crystal  space group  system  theory  remark  result
bare Mo(110)  -  band of the C-C stretch of CH bonded to two C and Ru (mixed with the bend of CH bonded to two C and Ru; the higher in wavenumber of 2 such; 2 modes per cell) at the reacting site after the step RuCp2 → Ru(C5H5)* + C5H5*, 1.1 nm² cell  rev-vdW-DF2  not checked against measurements; the product may have lower forms  infrared intensity (per cell, field normal to the surface) 0.1 km/mol
In-Ga-O in the amorphous phase (In:Ga at. ratio 2:1)  -  In atom (bonded to 5 O; 3.82 Å from the defect) at an O vacancy holding one H (charge +1; as H on metal; the missing O was bonded to 2 In and 1 Ga; nearest metals Ga at 1.9 Å, In at 2.1 Å, In at 2.2 Å, In at 3.4 Å and In at 3.6 Å)  r2SCAN meta-GGA  such values missed their lab check, which had only other elements; a learned potential made the glass; the sign means little, as η is near 1  quadrupole coupling C_Q of ¹¹⁵In 358 MHz; field-gradient asymmetry η 0.94
Ga-Zn-O in the amorphous phase (Ga:Zn at. ratio 5:1)  -  O atom (bonded to 3 Ga; 2.00 Å from the defect) at an O vacancy (charge +2; the missing O was bonded to 3 Ga; nearest metals Ga at 2.2 Å, Ga at 2.4 Å, Ga at 2.5 Å, Ga at 2.5 Å and Ga at 2.8 Å)  r2SCAN meta-GGA  such values missed their lab check; a learned potential made the glass; includes a lasting rearrangement of the glass  quadrupole coupling C_Q of ¹⁷O 5.58 MHz; field-gradient asymmetry η 0.25
the reaction HCN* → CH* + N* on Al/Sc-terminated Al3Sc(111) precovered with 12.1 N per nm²  -  1.16 nm² cell  RPBE//rev-vdW-DF2  the surface itself rearranges; the layer rearranges into a higher form than its reference, and a lower one may exist; the layer rearranges into a lower form than its reference; the layer has a lower arrangement that the search missed; may include a further rebuilding of the surface  reverse activation barrier from the separately adsorbed products 2.35 eV
4H-silicon carbide  P63mc  substitutional Ti on the Si site complexed with the H interstitial, 4H polytype, charge -1, on the Si site with 4 C at 1.88 to 1.89 Å, atom: Si with 4 C at 1.86 to 1.92 Å, 1.9 Å from the defect  r2SCAN meta-GGA  -  Bader charge of Si (ground state) 2.75 e; change in the Bader charge of Si (from the perfect crystal) 0.01 e
Ta4N3  I4/mmm  F migration by the interstitial mechanism, on the way F takes a site of N and pushes that atom out, at the highest saddle for diffusion in three dimensions, F next to 3 Ta and 3 N, host N displaced off the lattice sites  r2SCAN meta-GGA  -  vibrational energy ħω of F in the fixed host (lower of two modes across the path) 53 meV; vibrational energy ħω of F in the fixed host (higher of two modes across the path) 76 meV
hexagonal lanthanum oxide  -  substitutional C on the La site, net spin moment: 2 μB for charge -3, 1 μB for charge -4  DD-r²SCAN  the same atoms are lower as another defect; such values missed their lab check  vertical emission energy if radiative (electron capture at charge -3) 0.14 eV; vertical photoionization energy (electron release from charge -4) 2.25 eV
RuTi intermetallic  Pm-3m  substitutional La on the Ru site  RPBE on r²SCAN geometries  not checked against measurements; may not be converged with the cell's size  solution energy (against bulk La and bulk Ru) 5.55 eV
otherwise adsorbate-free AlN(10-10) surface  -  reaction GeH4(g) + NH2* → NH(GeH3)* + H2(g) (exchange with a surface group; the molecule's Ge atom gives one of its own H atoms to the leaving group, and takes the surface's) at a surface Al atom, H bonded to a neighbouring N, A = 1.23 nm² per cell  rev-vdW-DF2//r²SCAN+rVV10  not checked against measurements; the reference surface relaxed to a lower form; the surface rearranged as it relaxed  adsorption energy before reaction (negative if bound) -0.48 eV; reaction energy (from the separated reactants to the separated products) 0.29 eV; reaction energy (from the separated reactants to the adsorbed products, before desorption) 0.06 eV; desorption energy of the gaseous product 0.23 eV
m-zirconia  -  substitutional Si on the Zr site, charge state 0, optimized geometry with off-center Si, 1E20 defects/cc  HSE06 (partly with r²SCAN force constants) + T-matrix and Boltzmann transport  the same calculation in r2SCAN missed its lab check; the host's anharmonic force constants fit less well than usual  mean phonon-defect scattering rate from the mass change alone (1.5 THz) 0.21 ns⁻¹; mean phonon-defect scattering rate from the mass change alone (2 THz) 0.64 ns⁻¹; mean phonon-defect scattering rate from the mass change alone (3 THz) 3.6 ns⁻¹; mean phonon-defect scattering rate from the mass change alone (4 THz) 11 ns⁻¹; mean phonon-defect scattering rate from the mass change alone (6 THz) 53 ns⁻¹; mean phonon-defect scattering rate from the mass change alone (8 THz) 47 ns⁻¹
H2O2(ads) → OOH(ads) + H(ads) on Rh(111) at a PF3 precoverage of 3.0 nm⁻²  -  in-plane cell area 1.01 nm²  RPBE//rev-vdW-DF2  only an estimate, as no saddle converged; the clean surface's value is doubtful; further bonds break past the saddle  energy of the transition state less that on the clean surface, both relative to the gas 0.07 eV
I41/amd TiO2 (anatase) as a freestanding (101) slab 6 cation layers thick  -  2×1 cell, bare, doped with 2 N for O and 1 O vacancy per 39 Å² cell, dopants in the outermost cation layer  r²SCAN+rVV10  not checked against measurements; the k-mesh can miss a band edge  ionisation energy (face near the dopants) 6.35 eV; ionisation energy (far face) 7.19 eV; electron affinity (face near the dopants) 4.22 eV; electron affinity (far face) 5.05 eV; calculated band gap (counting any surface states) 2.1 eV